{"compound": "TaV5Rh2", "space_group": "P-4m2", "system": "Mo-on-Ta substitution (Mo_Ta), substituted fraction x = 1/4", "method": "r²SCAN", "density of states within about 0.4 eV of the Fermi energy [states/eV per atom]": 0.931}
{"compound": "Nb2W2CN3", "space_group": "P3m1", "system": "Ti-on-Nb substitution (Ti_Nb) (site 1 of 4), 25% Ti doping", "method": "r²SCAN", "density of states within about 0.4 eV of the Fermi energy [states/eV per atom]": 0.220}
{"compound": "HfLi4Hg", "space_group": "C2/m", "method": "BEEF-vdW", "remark": "doubtful: it relaxed to a cell whose proportions differ from the given one's by over 8%", "density of states within about 0.4 eV of the Fermi energy [states/eV per atom]": 0.634}
{"compound": "Ca3Au4Sn", "space_group": "R-3m", "system": "Cu-on-Au substitution (Cu_Au) (14-fold site), substituted fraction x = 1/16", "method": "GGA-PBEsol", "density of states within about 0.4 eV of the Fermi energy [states/eV per atom]": 0.397}
{"compound": "Zr3IrN", "space_group": "Cmcm", "system": "Hf substituting for Zr (15-fold site), 1 in 18", "method": "r²SCAN+SOC", "density of states within about 0.4 eV of the Fermi energy [states/eV per atom]": 0.528}
{"compound": "MgSc3Au2", "space_group": "P4/mmm", "system": "neutral vacancy on the Sc sublattice (V_Sc) (13-fold site), 54-atom host supercell", "method": "rMS-RPBEl", "density of states within about 0.4 eV of the Fermi energy [states/eV per atom]": 0.746}
{"compound": "BaIrSO", "space_group": "P2_1/m", "method": "HISS", "density of states within about 0.4 eV of the Fermi energy [states/eV per atom]": 0.291}
{"compound": "Hf2AlN MAX phase", "method": "AM05", "density of states within about 0.4 eV of the Fermi energy [states/eV per atom]": 0.341}
{"compound": "Heusler VNi2Al", "system": "Zn-on-Al substitution (Zn_Al), substituted fraction x = 1/8", "method": "GGA-PBEsol", "density of states within about 0.4 eV of the Fermi energy [states/eV per atom]": 1.057}
{"compound": "Sc2TeSe", "space_group": "R-3m", "method": "r²SCAN", "density of states within about 0.4 eV of the Fermi energy [states/eV per atom]": 0.566}
{"compound": "WMo2VS8", "space_group": "P-6m2", "system": "neutral vacancy on the S sublattice (v_S) (site 4 of 4), 36-atom host supercell", "method": "GGA-PBEsol", "density of states within about 0.4 eV of the Fermi energy [states/eV per atom]": 0.178, "spin polarisation near the Fermi level [%]": 8.42, "net spin magnetic moment per cell [μB]": 1.288, "largest atomic spin magnetic moment [μB]": 0.450}
{"compound": "TaW3Mo4", "space_group": "Pmmm", "method": "LDA", "density of states within about 0.4 eV of the Fermi energy [states/eV per atom]": 0.484}
{"compound": "Sr2NiGe", "space_group": "R3m", "method": "r²SCAN+rVV10", "density of states within about 0.4 eV of the Fermi energy [states/eV per atom]": 0.825}
{"compound": "UVC2", "space_group": "Pnma", "method": "r²SCAN", "remark": "doubtful: the average over energy may be far from the value at the Fermi level itself, and can even change the other way", "density of states within about 0.4 eV of the Fermi energy [states/eV per atom]": 0.939}
{"compound": "MgYSc4", "space_group": "P4/mmm", "system": "Hf-on-Y substitution (Hf_Y), substituted fraction x = 1/4", "method": "GGA-PBEsol", "density of states within about 0.4 eV of the Fermi energy [states/eV per atom]": 1.506}
{"compound": "silver arsenate (Ag3AsO4)", "space_group": "P-43n", "method": "r²SCAN+rVV10", "density of states within about 0.4 eV of the Fermi energy [states/eV per atom]": 0.245}
{"compound": "Hf5S3Se5Te2", "space_group": "P3m1", "system": "P-on-Se substitution (P_Se) (site 2 of 5), substituted fraction x = 1/15", "method": "r²SCAN+D3(BJ)", "density of states within about 0.4 eV of the Fermi energy [states/eV per atom]": 0.124}
{"compound": "Pd3Au4", "space_group": "Immm", "system": "neutral vacancy on the Pd sublattice (V_Pd) (next to 9 Au and 3 Pd), 35-atom host supercell", "method": "r²SCAN", "density of states within about 0.4 eV of the Fermi energy [states/eV per atom]": 0.595}
{"compound": "HfGe", "space_group": "Fm-3m", "system": "Si substituting for Ge, 1 in 16", "method": "r²SCAN", "density of states within about 0.4 eV of the Fermi energy [states/eV per atom]": 0.222}
{"compound": "Ca3Ga2Ge4", "space_group": "C2/m", "system": "Al-on-Ge substitution (Al_Ge) (next to 1 Ga and 2 Ge), substituted fraction x = 1/12", "method": "HSE", "density of states within about 0.4 eV of the Fermi energy [states/eV per atom]": 0.167}
{"compound": "In2AlTe4", "space_group": "I-42m", "system": "Bi-on-In substitution (Bi_In), substituted fraction x = 1/8", "method": "HSE", "remark": "doubtful: it relaxed to a cell whose proportions differ from the given one's by over 8%", "density of states within about 0.4 eV of the Fermi energy [states/eV per atom]": 0.212}
{"compound": "TiCo2Ni3Al4", "space_group": "P4mm", "system": "Zn-on-Al substitution (Zn_Al) (site 2 of 4), 25% Zn doping", "method": "HSE", "density of states within about 0.4 eV of the Fermi energy [states/eV per atom]": 0.353}
{"compound": "Sc4BiSe3", "space_group": "I4/mmm", "method": "LDA", "density of states within about 0.4 eV of the Fermi energy [states/eV per atom]": 0.616}
{"compound": "Nb10Mo", "space_group": "C2/m", "system": "neutral vacancy on the Nb sublattice (V_Nb) (site 4 of 5), 33-atom host supercell", "method": "HSE", "density of states within about 0.4 eV of the Fermi energy [states/eV per atom]": 1.060}
{"compound": "Zr2Ir3Ni3", "space_group": "Pmmm", "method": "HSE", "density of states within about 0.4 eV of the Fermi energy [states/eV per atom]": 0.551}
{"compound": "BaSrNiO4", "space_group": "Cmcm", "method": "r²SCAN", "density of states within about 0.4 eV of the Fermi energy [states/eV per atom]": 0.694, "largest atomic spin magnetic moment [μB]": 0.537}
{"compound": "Ti3MoC3", "space_group": "Cmcm", "method": "BEEF-vdW", "density of states within about 0.4 eV of the Fermi energy [states/eV per atom]": 0.370}
{"compound": "hexagonal BaFeO3", "system": "Br-on-Fe substitution (Br_Fe) (site 2 of 2), substituted fraction x = 1/6", "method": "HSE", "remark": "doubtful: the cell isn't fully relaxed", "density of states within about 0.4 eV of the Fermi energy [states/eV per atom]": 0.054, "spin polarisation near the Fermi level [%]": 100, "net spin magnetic moment per cell [μB]": 21, "largest atomic spin magnetic moment [μB]": 4.034}
{"compound": "IrPd3Al4", "space_group": "R3", "system": "In-on-Al substitution (In_Al) (next to 6 Al, 2 Ir and 5 Pd), substituted fraction x = 1/16", "method": "r²SCAN+SOC", "density of states within about 0.4 eV of the Fermi energy [states/eV per atom]": 0.364}
{"compound": "Mg2Au9Ag", "space_group": "P4/mmm", "system": "neutral vacancy on the Ag sublattice (V_Ag), 48-atom host supercell", "method": "GGA-PBEsol", "density of states within about 0.4 eV of the Fermi energy [states/eV per atom]": 0.305}
{"compound": "Ca4Zn3Sn", "space_group": "R-3m", "method": "HSE", "density of states within about 0.4 eV of the Fermi energy [states/eV per atom]": 0.516}
{"compound": "CaTi2O4", "space_group": "Cmcm", "system": "Ba-on-Ti substitution (Ba_Ti), substituted fraction x = 1/12", "method": "r²SCAN", "density of states within about 0.4 eV of the Fermi energy [states/eV per atom]": 0.381}